First-principles data

* Co1 Cu10 Ni1 (I4/mmm, tetragonal): DFT (PBEsol) E_f 0.05 eV/atom
* La1 Pd2 Zr1 (P4/mmm, tetragonal): MACE-MPA-0 (machine-learned potential) E_f -0.66 eV/atom
* Ge2 Hg2 P3 Sb1 (C2, monoclinic): DFT (PBEsol) E_f 0.05 eV/atom
* Co2 Fe1 Ge4 Mn1 Sc2 (C222, orthorhombic): rMS-RPBEl (remark: not the ground state; doubtful: it includes the strain energy of another functional's geometry) E_f -0.47 eV/atom
* In1 N1 Ni3 (Pm-3m, cubic): DFT (PBEsol) E_f -0.17 eV/atom
* Nb1 O4 Rb3 (Imm2, orthorhombic): DFT-LDA E_f -2.51 eV/atom
* Br2 Pd1 Te1 (P21/m, monoclinic): rVV10 E_f -0.56 eV/atom
* Nb3AlC (Pm-3m): LAK E_f -0.27 eV/atom
* Hg1 Mg3 S3 Te1 (R3m, rhombohedral): r2SCAN meta-GGA E_f -1.19 eV/atom
* Ti2TaAl5 (Pmm2): MS-B86bl E_f -0.35 eV/atom
* Hg5 Mg2 S7 (R3m, rhombohedral): HSE06 hybrid DFT E_f -0.62 eV/atom
* B2 Ca1 Pt3 (P6/mmm, hexagonal): r2SCAN meta-GGA E_f -0.60 eV/atom
* Au3 Pd1 Zr2 (P4mm, tetragonal): MACE-MPA-0 (machine-learned potential) E_f -0.67 eV/atom
* Os1 Ti2 (P-3m1, trigonal): SevenNet-l3i5 (machine-learned potential) E_f -0.55 eV/atom
* As3 Mg1 O6 Rb1 (R3, rhombohedral): r2SCAN meta-GGA E_f -1.65 eV/atom
* B1 C1 Na1 (P63/mmc, hexagonal): RPA@r2SCAN E_f -0.14 eV/atom
* Mg1 Pt2 Ta1 (Pmm2, orthorhombic): r2SCAN meta-GGA E_f -0.76 eV/atom
* Au1 Ca1 La1 Pd1 (F-43m, cubic): DFT-LDA E_f -0.75 eV/atom
* YAl2 (yttrium dialuminide) (P6/mmm, hexagonal): r2SCAN meta-GGA E_f -0.56 eV/atom [measured: YAl2 (Fd-3m): formation enthalpy = -151 kJ/mol (298 K)]
* Co1 Mg1 (Pm-3m, cubic): LAK E_f 0.27 eV/atom
* Au2 Mo1 Ta1 (Cmmm, orthorhombic): DFT (PBEsol) E_f 0.06 eV/atom
* Lu1 O6 Sr2 W1 (C2/m, monoclinic): r2SCAN+D3(BJ)-ATM E_f -3.15 eV/atom
* Au2Ni4In2BC (I4/mmm): SOGGA11 E_f 0.06 eV/atom
* Sr2Pt2Si3Ge3 (C2): DFT (PBEsol) E_f -0.70 eV/atom
* ScAgGa (P-6m2): DFT (PBEsol) E_f -0.50 eV/atom
* Hf2CS (R-3m): r2SCAN meta-GGA E_f -1.44 eV/atom
* Cd5HgSe4Te2 (P3m1): r2SCAN meta-GGA E_f -0.60 eV/atom
* Ge1 Nb3 Si3 W1 (Pm, monoclinic): DFT-LDA E_f -0.28 eV/atom
* Mn1 Si2 V1 (F-43m, cubic): r2SCAN meta-GGA (remark: doubtful) E_f -0.01 eV/atom
* V3C (Cmcm): r2SCAN meta-GGA E_f -0.43 eV/atom
* Ru3 Ti1 (P63/mmc, hexagonal): DFT-LDA (remark: doubtful: it includes the strain energy of another functional's geometry) E_f -0.19 eV/atom
* MoSi5C6 (P3m1): DFT (PBEsol) E_f -0.08 eV/atom